## Cu1 O8 Rh3 Sr2 in No. 8
DFT (r2SCAN) results
B/G ratio: 4.12
longitudinal sound velocity vL: 4.88 km/s
speed of sound (transverse waves): 2.09 km/s
average elastic wave velocity vm: 2.36 km/s
Debye temperature θD: 294 K
κL,min: 0.88 W/m·K

## La1 N1 Ru2 Si2 in No. 139
DFT (r2SCAN) results
remark: metallic, and in good metals electrons carry most of the heat
B/G ratio: 2.67
longitudinal sound velocity vL: 6.21 km/s
speed of sound (transverse waves): 3.10 km/s
average elastic wave velocity vm: 3.48 km/s
Debye temperature θD: 411 K
κL,min: 1.1 W/m·K